HSE06-D3(BJ)//r2SCAN+rVV10 with a ωB97M-V cluster correction gives the etch step (*O)3Si(OH) + HF(g) + H2O(g) → (*O)2SiF(OH) + *OH + H2O(g) (HF breaking the Si-O back bond, with H2O as the proton's relay) on amorphous SiO2 with a surface concentration of 1.4 free –OH sites/nm² (reacting Si initially has O nearest neighbors at 1.62, 1.63, 1.65 and 1.66 Å and loses its bond to the one at 1.66 Å, 1.45 nm² cell) (remark: not checked against measurements; one patch of a glass that a learned potential made; one site of one small amorphous model; the surface is metastable, as it has a lower form) an E_coads (both molecules before reaction, negative when bound) of -1.19 eV.